DFT results

r²SCAN predicts that B<sub>5</sub>F<sub>3</sub>O<sub>7</sub>Sn in Cmc2<sub>1</sub> has a net moment of 0.00 μB/atom.
r²SCAN gives BBaNdO<sub>4</sub> in R32 (remark: 4f moments left out) a net moment of 0.00 μB/atom.